## orthorhombic NiSi in Pnma, +1.8% shear, axes [001] and [100]
LDA results
average DOS within approximately ±0.2 eV of the Fermi level: 0.277 states/eV per atom

## FePdP in P4/nmm
PET-OMat-S (machine-learned potential) results
K_0: 175 GPa

## corundum-type Ga2O3
vdW-DF3-opt2 results
computed min. direct gap: 2.772 eV
lab value: smallest direct gap 5.32 eV (corundum)

## WInOCl4 in C2/m, on the lattice of WInOBr4
r²SCAN+rVV10 results
remark: doubtful: the average over energy may be far from the value at the Fermi level itself, and can even change the other way
average DOS within approximately ±0.2 eV of the Fermi level: 0.843 states/eV per atom

## HfTiGe2O8 in Imm2
PBEsol results
atomic volume: 10.5 Å³ per atom

## C28H18P6 in P-1
MVS results
remark: doubtful
average electron effective mass: 0.59 m_e

## Ne in Fm-3m, under an applied pressure of 4.5 GPa
rVV10 results
remark: doubtful: two programs disagree under rVV10
atomic volume: 12.8 Å³ per atom

## YCu3Al2 in Cmmm
BEEF-vdW results
E_f: -0.41 eV atom⁻¹

## ordered Ba0.5Sr0.5AuSF in P4mm
LDA results
E_f: -2.07 eV atom⁻¹

## Ti2Ag3 in Cmcm
PET-OMat-S (machine-learned potential) results
E_f: 0.05 eV atom⁻¹

## C8H12N4 in P-1, under an applied pressure of 2 GPa
r²SCAN+D3(BJ) results
distance from C to its farthest first-shell neighbor: 1.527 angstrom

## BaPtGe2 in R-3m
PBEsol results
average DOS within approximately ±0.2 eV of the Fermi level: 0.371 states/eV per atom
avg. Fermi velocity v_F: 5.999 10⁵ m/s

## Y3Sc3AsSe5 in Cm
LDA results
remark: doubtful: it includes the strain energy of another functional's geometry
E_f: -1.82 eV atom⁻¹

## Ag2InSbSe4 in I-4m2, +1% biaxial strain in the (001) plane
PBEsol results
average DOS within approximately ±0.2 eV of the Fermi level: 0.273 states/eV per atom
energy relative to the unstrained structure: 1.995 meV atom⁻¹
average in-plane stress (σ_xx + σ_yy)/2 (tensile > 0): 1.459 GPa

## Er3PbB in Pm-3m
r²SCAN results
atomic volume: 24.6 Å³ per atom

## VAu in Pm-3m
PET-OMat-S (machine-learned potential) results
relative energy E_rel (reference: P21/m structure): 141.8 meV atom⁻¹